{"formula": "Na2PdH2", "sg": "I4/mmm", "xc": "DFT-r2SCAN", "volume per atom [Å³ per atom]": 13.9}